First-principles data

crystal & space group & theory & result \\
\hline
Mg4GaSn & C2/m & r2SCAN & gallium 4s density of states at the Fermi energy per eV per gallium atom 0.091; gallium 4p density of states at the Fermi energy per eV per gallium atom 0.39; tin 5s density of states at the Fermi energy per eV per tin atom 0.061; tin 5p density of states at the Fermi energy per eV per tin atom 0.33 \\
Zr₂Ni₃ & Cmce & r2SCAN & zirconium 4d density of states at the Fermi energy per eV per zirconium atom 1.21; nickel 3d density of states at the Fermi energy per eV per nickel atom 0.67 \\